Computed values

* ordered Ta0.5Nb0.5O2F (Imm2): HSE06 ΔE_mix vs. Imma TaO2F and Imma NbO2F -1.968 meV per atom
* ordered Ta0.75Nb0.25O2F (Pmm2): SevenNet-0 (machine-learned potential) ΔE_mix vs. Imma TaO2F and Imma NbO2F -1.389 meV per atom